Computed values

Crystal; Symmetry; Method; Remark; Result
NbTe2; P63/mmc; r2SCAN+rVV10; -; "calculated layer band gap 0.09 eV; calculated layer least direct gap within one spin 0.69 eV; calculated layer band gap with spin-orbit coupling 0.00 eV"
C12H8N4O14Pr2; C2/c, monoclinic; HSE06; 4f levels left out; calculated layer band gap 4.59 eV
ZrCl; R-3m, rhombohedral; r2SCAN+rVV10; -; calculated layer band gap 0.00 eV
CdC10N2H8Br2; Cmmm, orthorhombic; HSE06; -; calculated layer band gap 2.35 eV
Ti2IBrCl2; Pmn21, orthorhombic; HSE06; -; calculated layer band gap 2.64 eV
KCl5; Cm, monoclinic; HSE06; -; calculated layer band gap 4.20 eV
SnTeSe4; P2/m, monoclinic; HSE06; -; calculated layer band gap 0.88 eV
HfPoSe4; P2/m, monoclinic; HSE06; -; calculated layer band gap 1.95 eV
Te2SeO7; Pmn21; r2SCAN+rVV10; -; "calculated layer band gap 3.73 eV; calculated layer least direct gap 3.95 eV; calculated layer band gap with spin-orbit coupling 3.69 eV"
C9H10NO9Tb; P-1, triclinic; HSE06; 4f levels left out; calculated layer band gap 3.95 eV
AgFe2Br6Cl2; P-1, triclinic; HSE06; -; calculated layer band gap 1.10 eV
BaSrPdSi; R3m, rhombohedral; r2SCAN+rVV10; -; calculated layer band gap 0.00 eV
C22H24Er2O16; P-1, triclinic; HSE06; 4f levels left out; calculated layer band gap 5.08 eV
CuAsO4; C2/m, monoclinic; r2SCAN+rVV10; -; "calculated layer band gap 1.03 eV; calculated layer least direct gap 1.45 eV"
Mn2SCl2; P-3m1; HSE06; -; calculated layer band gap 3.83 eV
Sb2OSe2; C2/m, monoclinic; HSE06; -; calculated layer band gap 2.21 eV